Simulation summary

1. non-crystalline Ga-Zn oxide of metal composition Ga:Zn = 1:1, O atom (bonded to 2 Ga and 1 Zn; 3.40 Å from the defect) at interstitial H (charge +1; as a hydroxyl; nearest metals Ga at 2.4 Å, Zn at 2.6 Å, Ga at 2.7 Å, Zn at 2.9 Å and Ga at 3.1 Å): HSE06 on r²SCAN geometries (remark: such values missed their lab check; a learned potential made the glass) ¹⁷O quadrupolar coupling constant C_Q 5.60 MHz
2. N on O's site near the interface of Al2O3 on GaN(0001), 1.1 Å into the amorphous Al2O3 from interface 1, the Ga face, (0001), of GaN against Al2O3, at a site bonded to 2 Al + 1 Ga: TASK (remark: one site in one model; one charge is only metastable; the glass itself may hold the carrier; includes a wider rearrangement of the stack; not converged with the cell's size; the same calculation in HSE06 missed its lab check) +4/+3 CTL relative to the GaN VBM -0.73 eV
3. clean Pd(111), intact adsorbed acetylacetone (enol), surface concentration Γ = 0.95 nm⁻²: r²SCAN on r²SCAN+rVV10 geometries work function of the adsorbate-covered surface 4.49 eV
4. nitrogen substituting for oxygen near the interface of amorphous Al2O3 on amorphous InGaZnO4, d = 0.4 Å from interface 2 into a-Al2O3, first shell 2 Al / 2 In: r²SCAN (remark: one site in one model; the glass itself may hold the carrier; includes a wider rearrangement of the stack; the same calculation in HSE06 missed its lab check) E(+2/-1) − E_V, with E_V of amorphous InGaZnO4 1.02 eV
5. otherwise H-terminated Si(001)-2×1, band of the antisymmetric Si-H stretch of SiH3 bonded to Ge (4 modes per cell) at the reacting site after the step Si2H6(g) → SiH3* + SiH3* (at neighbouring atoms of two dimers in one row (bare Ge and bare Ge)), supercell cross-section 2.4 nm²: r²SCAN+rVV10 (remark: not checked against measurements; the product may have lower forms) infrared intensity per cell for polarization perpendicular to the surface 23 km/mol
6. gaseous Zr(NH2)(NMe2)2, name: amidobis(dimethylamido)zirconium: binary-encounter-Bethe (BEB) theory on G0W0 levels//ωB97X-D3(BJ) (remark: not checked against measurements) maximum total ionisation cross section by electron impact 26.7 Å², incident electron energy at maximum ionization cross section 70 eV
7. Sb_6/m-HfO2(-111) with 2.3 terminal OH/nm² and 2.3 bridging OH/nm², unreacted with the surface: HSE06+D3(BJ)//r²SCAN+rVV10 (remark: the same calculation in r2SCAN+rVV10 missed its lab check) flat-lying to heaped or upright conversion energy -1.44 eV
8. amorphous InGaZnO_x (In/Ga/Zn molar ratio 2/1/3), Zn atom (neighbours O at 1.98, 2.00, 2.17 and 2.18 Å; H at 1.67 Å; nearest metal Zn at 2.64 Å; 1.67 Å from the defect) at an O vacancy with one H 2.6 Å away (charge -1; as H on metal; the missing O was bonded to 3 In and 1 Zn; the metals nearest to the vacant site are In at 1.8 Å, Zn at 2.3 Å, In at 2.3 Å, In at 2.6 Å and Zn at 2.8 Å): HSE06 ΔSCF on r²SCAN geometries (remark: not checked against measurements; a learned potential made the glass; it may ionize in a larger cell; metals trap two of the electrons, and in HSE06 such forms are almost never as stable as charge +1; without the cell's charged background, about 0.2 eV higher per unit of positive charge) Zn 2p chemical shift in binding energy, referenced to the average of all Zn sites in the defect-free film -0.13 eV
9. bromellite (beryllia), B atom occupying an O lattice site (B_{O}), defects of charge -3 at 1×10²⁰ cm⁻³, 300 K, single-mode relaxation time approximation, no scattering by free electrons or holes: HSE06 (partly with r²SCAN force constants) + T-matrix and Boltzmann transport (remark: the same calculation in r2SCAN missed its lab check on dopants that give free carriers; the defect's scattering is probably a little low) 50% accumulation frequency of the lattice thermal conductivity 5.6 THz, MFP at the 50% point of the phonon thermal conductivity accumulation function 110 nm
10. PH3 on unterminated 4H-SiC(11-20), molecularly adsorbed at 0.93 per nm²: RPBE-D3//r²SCAN+rVV10 (remark: the same calculation in r2SCAN+rVV10 missed its lab check; at best metastable, as a reacted form is lower in r2SCAN+rVV10) adsorption energy, defined as E(adsorbate/surface) − E(surface) − E(free adsorbate) -1.29 eV
11. non-crystalline In-Ga oxide of metal composition In:Ga = 1:5, O atom (bonded to 1 In and 2 Ga at 1.86 to 2.11 Å) (the higher in coupling of 2 such), quenched sample no. 4, free of defects: r²SCAN with semicore states (remark: such values missed their lab check; a learned potential made the glass) ¹⁷O quadrupolar coupling constant C_Q 4.89 MHz
12. HfZrO4 (HZO) in Pc, W atom occupying a Hf lattice site (W_{Hf}), polar orthorhombic phase, Hf and Zr in alternate (001) planes, charge +1, spin 1/2, about C1 symmetry, nucleus: O with 1 W at 2.00 Å, 2 Zr at 2.16 to 2.27 Å and 1 Hf at 2.37 Å, 2.0 Å from the atom with the most spin: r²SCAN on HSE06 geometries ¹⁷O C_Q -2.70 MHz, integrated spin magnetization in the atom's Voronoi volume 0.025 electrons